DFT results

monoclinic Al4 Cu3 In1 Ni2 in Cm, No. 8 by DFT-HSE06 => calculated band gap 0.00 eV
trigonal Ba1 F6 K1 V1 in P3m1, No. 156 by WC => calculated largest gap near E_F 4.060 eV, calculated E_LUMO − E_HOMO 0.158 eV